Calculated properties

formula; symmetry; system; theory; remark; result
MgAl2Si2; P-3m1; -; sX-LDA; -; DOS within ~0.2 eV of EF 0.160 states/eV per atom
BaHOCl; P6_3mc; -; SG4; -; static dielectric constant κ 7.7
Ga3AlAsSb3; Pmm2; -1.2% biaxial strain in the (100) plane; SevenNet-0 (machine-learned potential); without LO-TO splitting; highest phonon wavenumber at q = 0 (without LO–TO splitting) 296 cm-1
Mg2ZrO4; C2/m; -; LDA; -; "transverse sound velocity vt of the polycrystalline aggregate 3.976 km s⁻¹; elastic Debye temperature θD 572.0 K"
Sr2Sc2O5; C2/m; -; r2SCAN+D3(BJ)-ATM; -; ΔEf -3.47 eV per atom
MoZnInF6; P312; -; r2SCAN+rVV10; -; ΔEf -2.37 eV per atom
PbGaAlSe4; P4/nbm; on the lattice of PbGaAlS4; r²SCAN; -; wavenumber of the lowest-lying optical phonon at the Brillouin zone centre (negative if imaginary) 21.71 cm-1
TiRu2RhAl2; P4mm; -; HSE; -; DOS within ~0.2 eV of EF 0.249 states/eV per atom
Sc2SbBi; P6_3/mmc; at 1 GPa; GGA-PBEsol; -; V/N 25.2 Å^3/atom
MnC2N2SeS; Cm; -; r2SCAN+rVV10; not the ground state; total magnetic moment per atom 0.71 μ_B/atom
Sr2CaPt3Si6; C2/m; -; TM; -; DOS within ~0.4 eV of EF 0.310 states/eV per atom
Rb2H2Te; C2/c; -; GGA-PBEsol; without LO-TO splitting; highest phonon wavenumber at q = 0 (without LO–TO splitting) 4051 cm-1